Simulation summary

Q: What does DFT-r2SCAN give for HoRh3B (space group Pm-3m)?
A: The formation energy from the elements is -0.88 eV/atom.

Q: What does r²SCAN+U give for CuTiO₂ (space group P-1) (remark: the magnetic order is undecided)?
A: The magnetization M is 0.06 μB/atom.

Task: estimate the r²SCAN+DMFT at 600 K with J = 1.05 eV and a fixed double counting result for VMn₂C (space group Pnma) (j: 1.05, double counting: fixed, bands: r2scan, kelvin: 600).
Answer: magnetic-ion contribution to the states at the poorer edge of the DMFT gap (0 if there is no gap or a wide band sets it) 0.00 %

Task: estimate the r²SCAN+U result for SrFe8In4V2O24 (space group P-3m1).
Answer: atomic volume 12.3 A^3/atom

Task: estimate the DFT-r2SCAN result for SmAsS (space group Pnma) (remark: 4f moments left out).
Answer: magnetization M 0.00 μB/atom

Q: What does PET-MAD, harmonic, on a structure that the potential relaxed and DFT didn't give for Sr₂Mg₃S₅ (space group C2/m)?
A: The wavenumber of the lowest-lying q = 0 optical phonon computed with an ML potential (negative for an unstable mode) is 88 cm⁻¹, the MLIP highest zone-center phonon frequency without the non-analytical correction is 379 cm⁻¹, the minimum phonon frequency over cell-doubling q-points with a machine-learned interatomic potential (negative values denote imaginary frequencies) is 53 cm⁻¹, the imaginary soft-mode frequency from an ML potential (most negative value, 0 if none) is 0 cm⁻¹, the phonon ω_max (MLIP) is 407 cm⁻¹ and the average phonon frequency from a machine-learning interatomic potential is 199 cm⁻¹.

Task: estimate the DFT-r2SCAN result for the Nb₂Mn₃Si(20-21) surface (space group P6₃/mmc).
Answer: surface energy per unit area 2.35 J/m^2

Q: What does DFT-r2SCAN give for the V₈WGe(121) surface (space group I4₁/a)?
A: The surface energy per unit area is 2.73 J/m^2.